Calculated properties

## aqueous [Cu(NO3)3]²⁻, distorted trigonal planar, singlet, ligand bound by 3 O; ligand, in any protonation state: nitrate
B3LYP-D4/C-PCM with no outer waters results
zero-point energy: 118.9 kJ/mol
coordination number of Cu: 3